DFT results

tantalum(IV) oxide (TaO2) in No. 88, shear strain of +1.5% between the [110] and [001] directions / MACE-MPA-0 (machine-learned potential) (remark: without LO-TO splitting) / highest optical phonon frequency at Γ: 669 cm^-1
D019 Ni3Sn, +2% axial strain along [0001] at fixed cross-section / PBEsol / DOS within ~0.2 eV of E_F: 0.626 states/eV per atom / E(ε) − E(0): 4.800 meV atom⁻¹ / uniaxial stress (+ tensile, − compressive): 6.170 GPa
HfTa2Te6 in No. 12, at p = 1 GPa / r2SCAN+D3(BJ) / unit-cell edge length a: 14.80 Å / length of lattice vector b: 3.741 Å / c-axis length: 9.388 Å / theoretical density: 8.865 g/cm^3 / average nearest-neighbor distance ⟨d_NN⟩: 2.787 Å / shortest bond length from Hf to its first coordination sphere: 2.822 Å
lithium persulfide (LiS) in No. 194, +4.5% equibiaxial strain in (0001), other strain components zero / r2SCAN / average electron effective mass: 0.66 m0